Formula & Space group & Theory & Result \\
\hline
InSiAs & Imm2 & r2SCAN+rVV10 & minimum Si–As interatomic distance 2.37 angstrom; Si–Si nearest-neighbor distance 2.40 angstrom; minimum In–Si interatomic distance 2.58 angstrom \\
Cs$_2$ReBr$_4$Cl$_2$ & C2/m & r2SCAN+rVV10 & minimum Re–Cl interatomic distance 2.37 angstrom; minimum Re–Br interatomic distance 2.52 angstrom; minimum Cs–Br interatomic distance 3.65 angstrom \\